compound	space group	functional	result
La4Zn3Sb8	I-42m	r²SCAN+rVV10	elastic stiffness C11 127 GPa; elastic stiffness C12 30.5 GPa; elastic stiffness C13 42.8 GPa; elastic stiffness C33 75.4 GPa; elastic stiffness C44 40.6 GPa; elastic stiffness C66 33.2 GPa
BaAgNbSe4	P21/m	r²SCAN+rVV10	formation energy -1.1 eV/atom
BaCr(BO3)2	P-1	r²SCAN+U	300 K effective density of valence-band states N_V 1.8e+20 per cm³; splitting between the top valence band and the next same-spin band 0.30 eV; absolute energy difference between the majority- and minority-spin VBMs 0.41 eV
C10H16Br2N2O2S	P-1	HSE06	theoretical E_g 4.8 eV